DFT results

Ge(111), with one F on each top Ge atom, etch step (*Ge)3GeF + H2O(g) → (*Ge)2GeF(OH) + *GeH (H2O breaking the Ge-Ge back bond), 1.25 nm² cell by HSE06-D3(BJ)//r²SCAN+rVV10 (remark: r2SCAN+rVV10 missed its lab check on barriers) → activation energy from the adsorbed state 2.01 eV, ETS − E_separated reactants 1.55 eV, Ea,rev 0.88 eV
bare Si(111), with adatoms and rest atoms (2×2), etch step CF3I(g) → CF3 (on 1 Si) + I (on 1 Si) (CF3I breaking its C-I bond), 1.54 nm² cell by RPBE//r²SCAN+rVV10 (remark: not checked against measurements) → activation energy from the adsorbed state 0.44 eV, ETS − E_separated reactants 0.26 eV, Ea,rev 2.66 eV
(0001)-oriented beta-Si3N4 with surface concentrations of 6.0 NH2/nm2 and 6.0 NH/nm2, reaction Si-N-H* + Si2Cl6 → Si-N-Si(SiCl3)Cl2* + HCl (next cycle's ligand exchange; following N-H* + SiCl4 → N-SiCl3* + HCl and then N-SiCl3* + NH3 → N-SiCl2(NH2)* + HCl and then N-SiCl2(NH2)* + NH3 → N-SiCl(NH2)2* + HCl and then N-SiCl(NH2)2* + NH3 → N-Si(NH2)3* + HCl; the grafted Si is bonded to one NH of the surface; SiCl3 = trichlorosilyl), cell area 1.50 nm² by RPBE//r²SCAN+rVV10 (remark: r2SCAN+rVV10 missed its lab check on barriers) → activation energy from the adsorbed state 0.15 eV, barrier height measured from the separated reactants 0.54 eV, E(TS) − E(adsorbed products) -0.03 eV, overall Ea (max. rise from any state to a later state, incl. desorption) 0.58 eV
amorphous Si2N2O terminated with 1.7 NH2, 3.4 OH and 3.4 NH groups per nm², etch step (*N)(*O)2Si(NH2) + HCl(g) → (*O)2SiCl(NH2) + *NH (HCl breaking the Si-N back bond), site: Si, initial bonds: O 1.63 Å, O 1.64 Å, N 1.71 Å, N 1.72 Å, bond broken: 1.72 Å, cell area: 1.18 nm² by RPBE//r²SCAN+rVV10 (remark: r2SCAN+rVV10 missed its lab check on barriers; a proton is already shared or passed in the adsorbed state; its edge-sharing tetrahedra may be unusually reactive; one patch of a glass that a learned potential made; one site of one small amorphous model; the surface is metastable, as it has a lower form) → activation energy from the adsorbed state 1.57 eV
a-SiO2 with 2.1 OSiMe3/nm² and 2.1 OH/nm², etch step (*O)3Si(OSi(CH3)3) + HF(g) + HF(g) → (*O)2SiF(OSi(CH3)3) + *OH + HF(g) (HF breaking the Si-O back bond, with a second HF as the proton's relay), Si center with Si-O distances of 1.60, 1.60, 1.66 and 1.66 Å before reaction, 1.66 Å bond cleaved, 1.45 nm² simulation cell by r²SCAN+rVV10 (remark: this method missed its lab check on barriers; one patch of a glass that a learned potential made; one site of one small amorphous model; the reference surface relaxed to a lower form) → activation energy from the adsorbed state 0.82 eV, energy of the transition state with respect to the infinitely separated reactants -0.17 eV, E(TS) − E(adsorbed products) 1.33 eV
bare AlN (10-10) surface, reaction B(C2H5)3(g) → B(C2H5)2* + C2H5* (dissociative adsorption; B(C2H5)2 goes to the N atom and C2H5 to the Al atom) at two top atoms that face each other across a trough (bare Al and bare N), cell area 1.23 nm² by r²SCAN+rVV10 (remark: this method missed its lab check on barriers) → activation energy from the adsorbed state 0.30 eV, barrier height measured from the separated reactants -1.67 eV, reverse barrier height 0.26 eV, overall activation energy (maximum energy increase from any state to any later state) 0.30 eV
hydroxylated α-Al2O3(0001) surface (15.3 bridging OH nm⁻²), reaction O-H* + B2H6 → O-B2H5* + H2 (first ligand exchange), 1.37 nm² supercell by RPBE//r²SCAN+rVV10 (remark: r2SCAN+rVV10 missed its lab check on barriers; a lower path may exist; other bonds change too) → activation barrier, largest rise from a minimum to a saddle 1.96 eV
(-111) surface of monoclinic HfO2, hydroxylated with 2.3 terminal and 2.3 bridging OH per nm², reaction O-H* + GeBr4 → O-GeBr3* + HBr (first ligand exchange), cell area 1.31 nm² by rev-vdW-DF2//r²SCAN+rVV10 (remark: r2SCAN+rVV10 missed its lab check on barriers; other bonds change too) → Ea from an intermediate 0.71 eV, barrier height measured from the separated reactants -0.45 eV, Ea,rev from an intermediate 0.90 eV, overall Ea (max. rise from any state to a later state, incl. desorption) 1.16 eV
bare Ge(001)-2×1 surface, reaction SiH3CH3(g) → SiH2CH3* + H* (dissociative adsorption; SiH2CH3 goes to the P atom and H to the Ge atom) at the two atoms of one dimer (bare Ge and bare P), 2.56 nm² supercell by HSE06-D3(BJ)//r²SCAN+rVV10 (remark: r2SCAN+rVV10 missed its lab check on barriers) → activation energy from the adsorbed state 0.40 eV, reverse reaction barrier 1.48 eV
MgAl2O4 in non-crystalline form, reaction Al-O + HF → Al-F + H-O of one molecule with one Al-O bond, for the bond that gave the lowest TS in the search by rev-vdW-DF2 on r²SCAN+rVV10 geometries (remark: barely checked against measurements; a learned potential made the glass; probably about 0.2 eV too low, to judge by coupled cluster on molecules; the search is unsure in glasses with a metal; the molecule may have easier ways to react; the attacked bond doesn't fully break; a higher saddle may lie on the way; includes the molecule's move from another atom, where it may react more easily) → activation energy relative to the molecule's lowest-energy state next to the bond 0.13 eV
bare Ge(001)-2×1 surface, reaction SnH4(g) → SnH3* + H* (dissociative adsorption; SnH3 goes to the Sn atom and H to the Ge atom) at the two atoms of one dimer (bare Ge and bare Sn), 2.56 nm² supercell by r²SCAN+rVV10 (remark: this method missed its lab check on barriers; one fragment hasn't reached its own site) → activation energy from the adsorbed state 0.19 eV, ETS − E(separated reactants) -0.40 eV, overall activation energy, largest rise from any state to a later one 0.19 eV
In2O3 in non-crystalline form, reaction In-O + NH3 → In-NH2 + H-O of one molecule with one In-O bond, for the bond that gave the lowest TS in the search by r²SCAN+rVV10 (remark: barely checked against measurements; a learned potential made the glass; probably about 0.2 eV too low, to judge by coupled cluster on molecules; the search is unsure in glasses with a metal) → activation energy relative to the molecule's lowest-energy state next to the bond 0.31 eV
GaAs(110) terminated by one OH per top Ga and one H per top As, etch step *Ga + *OH + HCl(g) + H2O(g) → *Ga-Cl + H2O(g) + H2O(g) (HCl turning OH into H2O, with H2O as the proton's relay), 1.35 nm² supercell by ωB97M-V//r²SCAN+rVV10 (remark: not checked against measurements; a higher saddle may lie on the way; a lower path may exist; the saddle covers only a later part of the step; the saddle may be that of another motion; the surface is metastable, as it has a lower form) → transition-state energy relative to the initial state of the path 0.18 eV, ETS − E_separated reactants -1.03 eV
bare A face of InP(111) reconstructed with 2×2 periodicity, reaction Ga(CH3)3(g) → Ga(CH3)2* + CH3* (dissociative adsorption; Ga(CH3)2 goes to the P atom and CH3 to the In atom) at two bonded surface atoms (bare In and bare P), 1.80 nm² supercell by RPBE//r²SCAN+rVV10 (remark: r2SCAN+rVV10 missed its lab check on barriers) → activation energy from the adsorbed state 0.25 eV, ETS − E(separated reactants) 0.46 eV, reverse reaction barrier 0.68 eV, overall activation energy, largest rise from any state to a later one 0.46 eV
Ti(0001) with 3.4 I/nm² on the terrace, etch step *TiI + *I → TiI2(g) (the Ti is an adatom, and takes I from the terrace), 1.19 nm² supercell by r²SCAN+rVV10 (remark: not checked against measurements; r2SCAN+rVV10's magnetism here may be an artefact; the saddle may be that of another motion) → reaction barrier 0.05 eV
amorphous HfF4 (a-HfF4), ligand transfer F* + Zn(CH3)2 → CH3* + ZnF(CH3), which hands CH3 to a top Hf atom (originally bonded to 6 F), 1.39 nm² supercell by RPBE//r²SCAN+rVV10 (remark: r2SCAN+rVV10 missed its lab check on barriers; one site of one small amorphous model) → transition-state energy relative to the initial state of the path 0.16 eV, ETS − E_separated reactants 0.61 eV, reverse reaction barrier with the products still adsorbed 0.11 eV, overall activation barrier including product desorption (maximum energy increase from any state to a subsequent one) 1.08 eV